protonolysis reaction Ti(NH2)I3(g) + NH3(g) → Ti(NH2)2I2(g) + HI(g)
functional: ωB97X-D3(BJ)
interatomic distance R(Ti-N) of the newly created bond in the first product: 1.84 Å
MBO(Ti–N) for the new bond in the first product: 1.29
first product's Hirshfeld charge on titanium: 0.40 e
H-I distance (new bond, second product): 1.61 Å
Mayer's bond order for the new hydrogen-iodine bond in the second-listed product: 0.99

Si(100)-(2×1), with one Br on each dimer atom, one impact of a neutral 25 eV Ar atom, incident along the normal, aimed at a point 0.1 Å from the middle of the widest gap between the top atoms, on a line that passes 1.90 Å from Si 1.2 Å below the top and 0.15 Å from Si 2.5 Å below the top, slab at 0 K, depths below the host's highest atom, negative above it
functional: r²SCAN molecular dynamics
remark: one trajectory, not a mean
potential energy gained by the system at time 1.2 fs: -0.04 eV
potential energy gained by the system at time 7.1 fs: 0.01 eV
potential energy gained by the system at time 13 fs: 0.35 eV
potential energy gained by the system at time 19 fs: 1.27 eV
potential energy gained by the system at time 25.1 fs: 2.33 eV
potential energy gained by the system at time 31.4 fs: 2.32 eV

VN (P-6m2), Au migration by the vacancy mechanism, on N's site, paired with a vacancy of N
functional: DFT (r2SCAN)
remark: not checked against measurements
binding energy of the solute–vacancy pair (positive values mean binding): 1.26 eV

amorphous In-Ga-Zn oxide (In:Ga:Zn = 1:1:4), Zn atom (neighbours O at 1.84, 1.91 and 1.92 Å; nearest metal Zn at 2.98 Å; 2.73 Å from the defect) at interstitial H (charge +1; as a hydroxyl; nearest metals Zn at 2.4 Å, In at 2.5 Å, Zn at 2.5 Å, In at 2.6 Å and Zn at 2.7 Å)
functional: DFT (r2SCAN)
remark: not checked against measurements; a learned potential made the glass; includes a lasting rearrangement of the glass; without the cell's charged background, about 0.2 eV higher per unit of positive charge; with the core hole its sign may differ
initial-state Zn 1s core-level binding energy shift relative to the Zn average in the defect-free film: 0.52 eV
Zn 1s binding energy shift in the initial-state approximation, relative to the same atom without the defect: 0.34 eV

amorphous multicomponent oxide with In, Ga and Zn cations in a mole ratio of 3:2:1, O atom (bonded to 2 In and 2 Zn; 3.32 Å from the defect) at interstitial H (charge -1; as H on metal; nearest metals In at 1.8 Å, In at 1.9 Å, Zn at 3.0 Å, In at 3.2 Å and Ga at 3.2 Å)
functional: HSE06 on r²SCAN geometries
remark: such values missed their lab check; a learned potential made the glass; usually not the lowest form at this charge; includes a lasting rearrangement of the glass
¹⁷O quadrupole coupling constant (C_Q): -2.72 MHz

β-Ga2O3 (#12), S–vacancy complex (S_O–V_O), charge +1, spin 1/2, on the O site with 3 Ga at a mean 1.91 Å and the O site with 3 Ga at a mean 1.91 Å, about C1 symmetry, nucleus: O with 3 Ga at 1.84 to 1.95 Å, 1.85 Å from the atom with the most spin
functional: PBEsol on HSE06 geometries
remark: this charge is never the stable one
isotropic ¹⁷O hyperfine constant A_iso: -28.4 MHz
uniaxial hyperfine constant b of the oxygen-17 nucleus (A∥ = a + 2b): -6.50 MHz
CQ(¹⁷O): 6.52 MHz
Voronoi spin population of the atom: 0.042 electrons

Al3N4Y (#8), substitutional Ba impurity at the Y site, atomically ordered alloy
functional: DFT (r2SCAN)
shortest Ba–N bond length, q = 0: 2.30 Å
magnitude of the Ba displacement from its lattice site for defect charge 0: 0.31 Å

rutile O2Sn, In–Sb complex (In_Sn–Sb_Sn), charge +1, spin 1/2, about Cs symmetry, nucleus: Sn with 6 O at 2.04 to 2.12 Å, 4.88 Å from the atom with the most spin, mean of 2 alike
functional: hybrid DFT (HSE06)
remark: the isotropic part lacks core polarization
A(¹¹⁹Sn) principal value (smallest in magnitude): 11.3 MHz
intermediate-magnitude principal component of the tin-119 hyperfine interaction: 13.2 MHz
largest-magnitude ¹¹⁹Sn A-tensor principal component: 13.3 MHz

amorphous indium-zinc oxide (1:3 In:Zn), O atom (bonded to 1 In and 3 Zn; 2.84 Å from the defect) at an O vacancy (charge +2; the missing O was bonded to 2 In and 2 Zn; nearest metals In at 2.4 Å, In at 2.5 Å, Zn at 2.5 Å, Zn at 2.9 Å and Zn at 2.9 Å)
functional: LAK on r²SCAN geometries
remark: such values missed their lab check; a learned potential made the glass; the sign means little, as η is near 1
¹⁷O quadrupole coupling constant (C_Q): 3.05 MHz

MgO (Fm-3m), interstitial Ni, in the lowest form on its migration path
functional: DFT-PBEsol
remark: a rival form or path lies close; not checked against measurements
charge-state +2 relaxation volume, Fermi level pinned to the valence band edge: 23.7 Å^3
V_rel (q = +2, EF = CBM): 43.3 Å^3

bixbyite In2O3, substitutional C impurity at the O site, overall spin moment 1 μB when the defect charge is +3, 0 μB when it is +2
functional: DD-r²SCAN
remark: it has rearranged away from the named sites; a lower state was found; one charge is never the lowest (negative U); the host also self-traps holes; such values missed their lab check
FWHM at 0 K of the luminescence from hole capture by a centre of charge +2: 0.36 eV

alpha-CaF2, O–O complex (O_F–O_F), most favourable atomic arrangement for each defect charge
functional: DD-r²SCAN
remark: not checked against measurements
(2+/+) thermodynamic transition level above the valence band edge: 4.48 eV
rate of change with pressure of ET − EV for the (+2/+1) level: -50 meV/GPa
pressure derivative of the (+2/+1) level depth below the conduction-band minimum: 121 meV/GPa

NH2 on the (111) surface of rhodium precovered with 11.9 oxygen atoms per nm², cell cross-section 1.01 nm^2
functional: r²SCAN+rVV10//rev-vdW-DF2
remark: the same calculation in rev-vdW-DF2 missed its lab check on clean surfaces; the slab's lower magnetic state isn't used
formation energy (reference species: NH3(g), H2(g)): 0.05 eV
change in adsorbate binding energy from the clean surface (positive = weakened, negative = strengthened): 0.62 eV

hydroxylated m-HfO2(-111) slab, 2.3 OH nm⁻² terminal and 2.3 OH nm⁻² bridging, after exchanging 4.6 OH per nm² for Cl, one impact of a neutral 25 eV Ar atom, impinging along the normal, aimed 0.1 Å from the highest Hf, with the line 1.97 Å from an Cl atom 1.2 Å over the top and 0.10 Å from an Hf atom 0.3 Å under the top, surface at 0 K
functional: r²SCAN molecular dynamics
remark: the total energy wasn't well conserved; one trajectory, not a mean
kinetic energy of all atoms neither sputtered nor reflected at the end of the run (388 fs): 5.02 eV
ΔE_pot at end of run (388 fs): 6.07 eV
final energy loss to the surrounding solid through damping after 388 fs: 3.87 eV

bare W(110), C atom (bonded to 3 H and Ga) of intact adsorbed GaMe3, coverage 0.88 per nm²
functional: PBEsol ΔSCF on r²SCAN+rVV10 geometries
remark: not checked against measurements; at best metastable, as a reacted form is lower
C 1s CLS (ref.: C bonded to 3 H and Ga in GaMe3 gas, WF of adsorbate-free surface added): -1.34 eV

amorphous In-Zn oxide (In:Zn = 1:1), O atom (bonded to 2 In and 3 Zn at 1.91 to 2.43 Å), defect-free, quenched sample 5
functional: DFT (r2SCAN)
remark: such values missed their lab check; a learned potential made the glass; the sign means little, as η is near 1
¹⁷O quadrupole coupling constant (C_Q): 1.62 MHz
EFG asymmetry parameter η: 0.98

the aqueous cleavage of the Si-O bond of Si(OH)3-OAs(OH)2 (a cluster model of arsenic-doped oxide) by F⁻ with NH4⁺, 3 further explicit waters, etchant at 1 mol/L, its parts already together, associative path
functional: ωB97M-V/SMD//B3LYP-D4
remark: this method missed its lab check
relative Gibbs energy of the pre-reactive complex (25 °C, separated reactants as zero): 4.5 kJ mol⁻¹
G_rel of the 1st TS (forming Si–F bond, 25 °C, zero at separated reactants): 34.9 kJ mol⁻¹
free energy ΔG of the reaction intermediate referenced to infinitely separated reactants (adduct, 25 °C): 22.8 kJ mol⁻¹
relative free energy of TS2 at 25 °C (Si-O cleavage, separated reactants taken as zero): 46.5 kJ mol⁻¹
Gibbs free energy of the product complex relative to the separated reactants at 25 °C: 28.9 kJ mol⁻¹

rearranged form of amorphous SiO2 with free OH, then modified (added HF: 5.5 per nm²), recoil ejection of HF from the surface, kick along the outward normal to the group HF as a whole, which has no covalent bonds to the surface and whose F lies 2.78 Å below the highest atom, 1.45 nm² cell at 0 K, one trajectory after a recoil of 1.144 eV
functional: r²SCAN molecular dynamics
remark: may be off, as the trajectory didn't conserve energy well; a learned potential made the glass
potential energy gained by the system at time 134.8 fs: 0.49 eV
potential energy gained by the system at time 163.3 fs: 0.59 eV
potential energy gained by the system at time 197.8 fs: 0.63 eV

Si vacancy near the SiO2/SiC (4H) interface on the polar faces, structure model 3, 0.6 Å into 4H-SiC from interface 1, the Si face (0001) against SiO2, site bonded to 3 C + 1 O
functional: hybrid DFT (HSE06)
remark: one site in one model
net spin magnetic moment in charge state -2: 2 μB
minimum cross-vacancy O-C distance, q = -2: 3.23 Å
largest local magnetic moment by Hirshfeld analysis, on C, charge state -2: 0.52 μB

amorphous multicomponent oxide with In, Ga and Zn cations in a mole ratio of 1:3:2, Ga atom (bonded to 4 O; 3.54 Å from the defect) at an O vacancy with one H 2.5 Å away (charge -1; as H on metal; the missing O was bonded to 2 In, 1 Ga and 1 Zn; the metals nearest to the vacant site are In at 1.8 Å, In at 1.9 Å, Ga at 2.3 Å, Zn at 2.5 Å and Zn at 3.7 Å)
functional: HSE06 on r²SCAN geometries
remark: such values missed their lab check; a learned potential made the glass; metals trap two of the electrons, and in HSE06 such forms are almost never as stable as charge +1
nuclear quadrupole coupling constant C_Q of ⁷¹Ga: -9.2 MHz

intermediate in the aqueous cleavage of the Si-N bond of Si(NH2)3-NH2 (a cluster model of silicon nitride) by water, no further explicit waters, etchant at 1 mol/L, associative path; at this point: adduct
functional: B3LYP-D4/C-PCM
Si-N bond distance (bond to the leaving group): 2.127 Å
internuclear separation R(Si–O) of the new bond: 1.745 Å
angle between the newly bound group and the leaving group at the reaction center: 178 degrees

baddeleyite (O2Zr), Ge–Ge complex (Ge_Zr–Ge_Zr), charge +1, spin 1/2, about Ci symmetry, nucleus: Zr with 7 O at 2.01 to 2.31 Å, 2.26 Å from the atom with the most spin, mean of 2 alike
functional: PBEsol on HSE06 geometries
CQ(⁹¹Zr): -34.5 MHz
Voronoi spin population of the atom: 0.000 electrons

amorphous indium-zinc oxide (1:2 In:Zn), Zn atom (bonded to 4 O; 2.99 Å from the defect) at interstitial H (charge +1; as a hydroxyl; nearest metals Zn at 2.4 Å, Zn at 2.5 Å, Zn at 2.5 Å, In at 2.6 Å and Zn at 2.6 Å)
functional: DFT (r2SCAN)
remark: not checked against measurements; a learned potential made the glass; without the cell's charged background, about 0.2 eV higher per unit of positive charge; with the core hole its sign may differ
initial-state Zn 1s core-level binding energy shift relative to the Zn average in the defect-free film: 0.23 eV
Zn 1s binding energy shift in the initial-state approximation, relative to the same atom without the defect: 0.17 eV

elementary step CH_ads → C_ads + H_ads at the Al-terminated Ni2Al3(10-11) surface
functional: harmonic transition-state theory on optB88-vdW//rev-vdW-DF2
remark: the same calculation in rev-vdW-DF2 missed its lab check on barriers
log10(k1/s⁻¹), forward step, T = 200 °C: -6.1
log10(k1/s⁻¹), forward step, T = 300 °C: -2.7
log10(k1/s⁻¹), forward step, T = 400 °C: -0.3
common logarithm of the rate constant of the back reaction in s⁻¹ per site, at 300 °C and unit coverages: 0.7

rhombohedral FOY (#166), substitutional Fe impurity at the Y site
functional: hybrid DFT (HSE06)
remark: less sure for a partly filled d or f shell; a charge may not be stable; the carriers may be the host's own; the host's gap may be too narrow; this method missed its lab check
(3+/2+) thermodynamic transition level above the valence band edge: 0.13 eV
(3+/2+) thermodynamic transition level below the conduction band edge: 6.51 eV
(2+/+) thermodynamic transition level above the valence band edge: 0.66 eV
(2+/+) thermodynamic transition level below the conduction band edge: 5.98 eV

reaction Co(CO)3(NO)* → Co(CO)2(NO)* + CO* on Co/Si-terminated CoSi(100) precovered with 12.8 H per nm², cell cross-section 1.17 nm^2
functional: harmonic transition-state theory on optB88-vdW//rev-vdW-DF2
remark: the same calculation in rev-vdW-DF2 missed its lab check on clean surfaces' barriers; the layer rearranges into a higher form than its reference, and a lower one may exist; the barrier may be far too high, as the top wasn't joined to the reactant; no saddle, as the path falls straight to the products; may be too fast, as any rise to the separated fragments isn't counted
log10(reaction probability per collision from the gas) at 300 °C, site blocking by the layer ignored: -4.6

single Fe atom adsorbed on Ru(10-10)
functional: DFT-PBEsol
remark: the same calculation in r2SCAN+rVV10 missed its lab check on barriers
hopping diffusion barrier E_hop along the next-easiest direction after the easiest: 1.087 eV

WN (Pm-3m), interstitial Nb
functional: DFT (r2SCAN)
Bader charge on Nb: 1.76 e
μ(Nb): 0 μB
trace of the relaxation volume tensor: 8.8 Å^3
shortest Nb-N interatomic distance: 2.16 Å

Si2Ti (#70), Co diffusion via vacancies, Co substituting for Si with an Si vacancy as the initial state, lowest-energy solute-vacancy complex placing Co on an Ti site, a < b < c setting
functional: RPBE on r²SCAN geometries
remark: not checked against measurements; an upper bound; activation energies built on it missed their lab check
energy barrier for migration parallel to [1-10]: 1.02 eV
upper-bound activation energy for migration in three dimensions: 1.10 eV
highest saddle-point energy for solute jumps, relative to the most stable solute–vacancy pair: 0.85 eV

wurtzite AlN (P63mc), B on Al's site next to Li on Al's site, charge 0, spin 1, about C1 symmetry, nucleus: Al with 4 N at 1.87 to 1.91 Å, 4.57 Å from the atom with the most spin
functional: PBEsol on HSE06 geometries
²⁷Al quadrupolar coupling constant: 4.60 MHz
Voronoi spin population of the atom: -0.001 electrons

Al(111) (clean surface), ordered monolayer of the alcohol C12H26O (R-OH → RO* + ½ H2, R = dodecyl), Γ = 4.15 molecules nm⁻², 2/cell
functional: BEEF-vdW on rev-vdW-DF2 geometries
remark: this kind of calculation missed its lab check; such changes were mostly too negative; a thicker slab binds a little more weakly
overlayer-induced change in work function ΔW: -0.76 eV

Ta (#136), bound vacancy–sulfur pair, most stable of the inequivalent Ta sites, vacancies equilibrated, in 1 bar of S2, assuming no compound precipitates
functional: PBEsol on rescaled r²SCAN geometries
remark: not checked against measurements; beyond the dilute limit, so only a formal value
log10 of the equilibrium concentration of dissolved S in atoms per host atom at 100 °C: 15.9
log10 of the equilibrium concentration of dissolved S in atoms per host atom at 400 °C: 6.4
log10 of the equilibrium concentration of dissolved S in atoms per host atom at 800 °C: 2.1